First-principles data

G0W0 from r2SCAN (with r2SCAN's spin-orbit coupling added) run on orthorhombic CdLaCsTe3 (space group Cmcm, no. 63) finished: computed smallest direct gap from G0W0 with spin-orbit coupling = 2.63 eV, computed offset of the smallest direct gap above the band gap in G0W0 with SOC = 0.00 eV
G0W0 from r2SCAN (with r2SCAN's spin-orbit coupling added) run on orthorhombic Ti3Sr2O8 (space group Cmmm, no. 65) finished: computed smallest direct gap from G0W0 with spin-orbit coupling = 3.50 eV, computed offset of the smallest direct gap above the band gap in G0W0 with SOC = 0.30 eV
G0W0 from r2SCAN (with r2SCAN's spin-orbit coupling added) run on monoclinic InSc2S4 (space group C2/m, no. 12) finished: computed smallest direct gap from G0W0 with spin-orbit coupling = 1.77 eV, computed offset of the smallest direct gap above the band gap in G0W0 with SOC = 0.00 eV
G0W0 from r2SCAN (with r2SCAN's spin-orbit coupling added) run on Mg4ZnO5 (space group C2/m) finished: computed smallest direct gap from G0W0 with spin-orbit coupling = 7.08 eV, computed offset of the smallest direct gap above the band gap in G0W0 with SOC = 0.54 eV
G0W0 from r2SCAN (with r2SCAN's spin-orbit coupling added) run on tetragonal InCd2AgS4 (space group I-42m, no. 121) finished: computed smallest direct gap from G0W0 with spin-orbit coupling = 1.84 eV, computed offset of the smallest direct gap above the band gap in G0W0 with SOC = 0.00 eV
G0W0 from r2SCAN (with r2SCAN's spin-orbit coupling added) run on rhombohedral ZrSrN2 (space group R-3m, no. 166) finished: computed smallest direct gap from G0W0 with spin-orbit coupling = 1.66 eV, computed offset of the smallest direct gap above the band gap in G0W0 with SOC = 0.53 eV
G0W0 from r2SCAN (with r2SCAN's spin-orbit coupling added) run on orthorhombic HfC2N4 (space group Pbcn, no. 60) finished: computed smallest direct gap from G0W0 with spin-orbit coupling = 4.65 eV, computed offset of the smallest direct gap above the band gap in G0W0 with SOC = 0.00 eV
G0W0 from r2SCAN run on Si2ON2 (space group Cmc21) finished: computed smallest direct gap from G0W0 with spin-orbit coupling = 7.60 eV, computed offset of the smallest direct gap above the band gap in G0W0 with SOC = 0.00 eV